Simulation summary

B1 C1 Ta4 (space group I422, No. 97), +4.5% shear strain between [001] and [100] by GGA-PBE => mean density of states in a window of roughly ±0.2 eV centred on EF 0.506 states/eV per atom, elastic strain energy 12.50 meV per atom, shear stress τ 6.727 GPa
Se2 Si1 Ta2, 2D slab, on the lattice of Ta2SiS2 by MS2 => mean density of states in a window of roughly ±0.2 eV centred on EF 0.326 states/eV per atom
Ga2Al2N3As (space group Cm), +1.5% uniaxial strain along [001], other dimensions held by GGA-PBE => mean density of states in a window of roughly ±0.2 eV centred on EF 0.071 states/eV per atom, elastic strain energy 2.018 meV per atom, stress along the uniaxial loading direction (positive for tension) 3.073 GPa
ThCr2Si2-type LaPd2As2 by TPSS => mean density of states in a window of roughly ±0.2 eV centred on EF 0.324 states/eV per atom
Hf1 N3 Nb1 Ta1 (space group Imm2, No. 44), at 16 GPa by optB88-vdW => mean density of states in a window of roughly ±0.2 eV centred on EF 0.328 states/eV per atom
Nb3Ag (space group Pm-3m) by GGA-PBE => mean density of states in a window of roughly ±0.2 eV centred on EF 1.349 states/eV per atom, average Fermi velocity 3.598 10⁵ m/s
orthorhombic Cu2GeSe3 by GGA-PBEsol => mean density of states in a window of roughly ±0.2 eV centred on EF 0.153 states/eV per atom
ZrN (space group P63/mmc), +3% biaxial strain in the (0001) plane, other dimensions held by GGA-PBEsol => mean density of states in a window of roughly ±0.2 eV centred on EF 0.259 states/eV per atom, elastic strain energy 40.23 meV per atom, average in-plane stress (tensile positive) 17.43 GPa